At the r2SCAN+rVV10 level, the reaction O-H* + Hf(NMe2)4 → O-Hf(NMe2)3* + HNMe2 (Hf(NMe2)4 = tetrakis(dimethylamido)hafnium) at a full inhibitor layer of (dimethylamino)dimethyl(octyl)silane (bound by SiMe2(nOct)(NMe2) + H* → SiC10H23* + C2H7N; 2.8 per nm²), less one molecule per cell, on amorphous SiO2 with 4.1 OH/nm² (1.45 nm² periodic slab model) (remark: not checked against measurements; one patch of a glass that a learned potential made; the reference layer relaxed to a lower form; the slab has a lower form) shows a transition-state energy referenced to the reactants at infinite separation of -0.22 eV, an activation barrier relative to the adsorbed state of 0.64 eV, a reaction energy to the adsorbed products, relative to the separated reactants of -1.38 eV and a ΔE, separated reactants → separated products of -0.87 eV.

At the rev-vdW-DF2//r2SCAN+rVV10 level, the reaction [C6H5N]H* + InCp → [C6H5N]In* + CpH (InCp = (cyclopentadienyl)indium) at a full inhibitor layer of aniline (bound by aniline → C6H6N* + ½ H2; 4.5 per nm²), less one molecule per cell, on pristine TiN(100) (1.78 nm² periodic slab model) (remark: not checked against measurements) shows a transition-state energy referenced to the reactants at infinite separation of 1.05 eV, a reaction energy to the adsorbed products, relative to the separated reactants of 0.29 eV and a ΔE, separated reactants → separated products of 0.86 eV.

According to ωB97M-V//r2SCAN+rVV10, the reaction [C6H6N]* + HfCl4 → Cl* + [C6H6N]HfCl3 at a full inhibitor layer of aniline (bound by aniline + OH* → C6H6N* + H2O; 4.6 per nm²) on hydroxylated (-111) surface of monoclinic HfO2 with terminal and bridging OH coverages of 2.3 and 2.3 nm⁻², respectively (1.31 nm² periodic slab model) (remark: not checked against measurements; a higher saddle may lie on the way; an unconfirmed saddle) has a transition-state energy referenced to the reactants at infinite separation of 2.08 eV and an activation barrier relative to the adsorbed state of 2.52 eV.

According to rev-vdW-DF2//r2SCAN+rVV10, the reaction MoCl5 → MoCl4* + Cl* at a full inhibitor layer of FC6H4NH2 (bound by FC6H4NH2 → C6H5NF* + ½ H2; 2.7 per nm²), less one molecule per cell, on W(110) (clean surface) (1.48 nm² periodic slab model) (remark: not checked against measurements; the inhibitors move aside, over an unknown barrier) has a transition-state energy referenced to the reactants at infinite separation of -4.35 eV, an activation barrier relative to the adsorbed state of 0.29 eV, an increase in TS energy caused by the inhibitor, relative to the uninhibited surface, each at its best site of 1.79 eV and a reaction energy to the adsorbed products, relative to the separated reactants of -5.61 eV.

At the rev-vdW-DF2//r2SCAN+rVV10 level, the reaction [CHO2]* + Ru(tmm)(CO)3 → [CHO2]Ru(tmm)(CO)2* + CO (Ru(tmm)(CO)3 = tricarbonyl(trimethylenemethane)ruthenium) at a full inhibitor layer of HCOOH (bound by HCOOH → CHO2* + ½ H2; 6.7 per nm²), less one molecule per cell, on Cu(111) (clean surface) (1.48 nm² periodic slab model) (remark: not checked against measurements) shows a transition-state energy referenced to the reactants at infinite separation of 1.04 eV, an activation barrier relative to the adsorbed state of 1.68 eV, a reaction energy to the adsorbed products, relative to the separated reactants of 0.15 eV and a ΔE, separated reactants → separated products of 0.98 eV.

According to rev-vdW-DF2//r2SCAN+rVV10, the reaction Co(CO)3(NO) → Co(CO)2(NO)* + CO* at a full inhibitor layer of (dimethylamino)trimethylsilane (bound by SiMe3(NMe2) → SiC5H14N* + ½ H2; 1.9 per nm²) on Ru(0001) (clean surface) (1.57 nm² periodic slab model) (remark: not checked against measurements; the inhibitors move aside, over an unknown barrier; the top may be a constrained point on the way into the layer) has a transition-state energy referenced to the reactants at infinite separation of 0.33 eV and an increase in TS energy caused by the inhibitor, relative to the uninhibited surface, each at its best site of 3.69 eV.

At the HSE06-D3(BJ)//r2SCAN+rVV10 level, the reaction Ru(tmm)(CO)3 → C7H5O3Ru* + H* (by C-H scission; Ru(tmm)(CO)3 = tricarbonyl(trimethylenemethane)ruthenium) at a full inhibitor layer of ethanol (bound by EtOH + OH* → C2H5O* + H2O; 5.7 per nm²) on wurtzite CoO(0001) with 5.7 bridging OH per nm² (a model of native cobalt oxide) (1.40 nm² periodic slab model) (remark: not checked against measurements; an unconfirmed saddle; the inhibitors move aside, over an unknown barrier) shows a transition-state energy referenced to the reactants at infinite separation of 2.48 eV, an activation barrier relative to the adsorbed state of 2.85 eV and an increase in TS energy caused by the inhibitor, relative to the uninhibited surface, each at its best site of 2.22 eV.

At the optB88-vdW//r2SCAN+rVV10 level, the reaction [C2H4S2]H* + Hf(NMe2)4 → [C2H4S2]Hf(NMe2)3* + HNMe2 (Hf(NMe2)4 = tetrakis(dimethylamido)hafnium) at a full inhibitor layer of 1,2-ethanedithiol (bound by ethanedithiol + NH2* → C2H5S2* + NH3; 3.4 per nm²), less one molecule per cell, on amorphous Si3N4 with 4.3 NH2 and 4.3 NH per nm² (1.16 nm² cell) (remark: not checked against measurements; its edge-sharing tetrahedra may be unusually reactive; one patch of a glass that a learned potential made; the reference layer relaxed to a lower form; the slab has a lower form) shows a transition-state energy referenced to the reactants at infinite separation of -0.90 eV, an activation barrier relative to the adsorbed state of 0.27 eV, a reaction energy to the adsorbed products, relative to the separated reactants of -1.77 eV and a ΔE, separated reactants → separated products of -1.20 eV.